First-principles data

Compound  Space group  Method  Mean linear thermal expansion from 300 to 800 K [10⁻⁶/K]
cubic Ca3MnZr4F24  Pm-3m, cubic  PET-OMat corrected by r2SCAN, by classical dynamics  1.0